First-principles data

Crystal & Method & Remark & Shortest interatomic distance to Co at the top of the lowest hopping barrier [angstrom] & Saddle-point height over the outermost atom of the clean surface, lowest-energy hopping path [angstrom] & QTAIM (Bader) charge at the saddle point of the lowest-barrier hop [e] & Unsigned Hirshfeld spin moment of the adatom in the transition state for the easiest hop [μB] \\
\hline
lone Mo atom adsorbed on Co(0001) with both in-plane lattice constants expanded by 3% & RPBE & functionals disagree on its spin & 2.21 & 1.60 & 0.35 & 1.23 \\